Computed values

According to r2SCAN+rVV10, SnPt$_3$K$_2$Se$_6$ (R-3m, no. 166) has a formation energy of -0.73 eV/atom. At the DFT-HSE06 level, BaBi2O6 (P-31m) shows a formation energy of -1.32 eV/atom. At the DFT-r2SCAN level, Pd$_2$Zr (I4/mmm, no. 139) shows a formation energy of -0.79 eV/atom. According to DFT-r2SCAN, Sc$_{15}$Ta$_{16}$O$_{64}$As (C2, no. 5) has a formation energy of -3.40 eV/atom. At the r2SCAN+rVV10 level, RhSbS (P2$_1$3, no. 198) shows a formation energy of -0.69 eV/atom. At the B3LYP level, Be$_{16}$Zn$_{15}$GeSe$_{32}$ (I-4, no. 82) (spin polarization neglected) shows a formation energy of -0.91 eV/atom. At the DFT-r2SCAN level, AlInSrTe$_4$ (I222, no. 23) shows a formation energy of -0.95 eV/atom. According to r2SCANh, LiBe7Sn8As16 (I-4) has a formation energy of -0.24 eV/atom. According to DFT-r2SCAN, Be$_2$Hf (P6/mmm, no. 191) has a formation energy of -0.20 eV/atom. According to DFT-r2SCAN, AgS$_2$ (Pa-3, no. 205) has a formation energy of -0.08 eV/atom. According to DFT-r2SCAN, Pt9Ag17Tl (R3m) (no spin) has a formation energy of -0.04 eV/atom. According to r2SCAN+rVV10, AlY$_5$S$_4$ (I4/m, no. 87) has a formation energy of -1.91 eV/atom. According to DFT-r2SCAN, K4Na2Si6O15 (C2/c) has a formation energy of -2.74 eV/atom. At the DFT-r2SCAN level, IrTiSi (Pnma, no. 62) shows a formation energy of -1.07 eV/atom. According to r2SCAN+rVV10, In$_{32}$AgAs$_7$P$_{24}$ (Cmm2, no. 35) has a formation energy of -0.30 eV/atom. At the DFT-r2SCAN level, Al$_2$Ni$_7$Mg$_2$Pr (R-3m, no. 166) shows a formation energy of -0.30 eV/atom. According to r2SCAN+rVV10, Ga$_2$BiS$_4$ (P4/nnc, no. 126) has a formation energy of -0.71 eV/atom. At the DFT-r2SCAN level, Ag$_2$ZrSi$_2$ (I4/mmm, no. 139) shows a formation energy of -0.17 eV/atom. At the DFT-HSE06 level, Ti$_2$PbBaO$_6$ (Pmm2, no. 25) shows a formation energy of -2.79 eV/atom. According to DFT-r2SCAN, ReGaCa$_2$O$_6$ (P2$_1$/c, no. 14) has a formation energy of -2.47 eV/atom. According to r2SCAN+rVV10, ordered Cs$_{0.75}$Na$_{0.25}$Te (Immm, no. 71) has a formation energy of -0.97 eV/atom. At the r2SCAN+rVV10 level, YSb$_3$S$_6$ (P2$_1$/m, no. 11) shows a formation energy of -0.84 eV/atom. According to DFT-r2SCAN, Sn$_2$CoLa$_6$ (Amm2, no. 38) has a formation energy of -0.49 eV/atom. At the r2SCAN+rVV10 level, Nb3Sb5O15 (Pnc2) shows a formation energy of -2.10 eV/atom.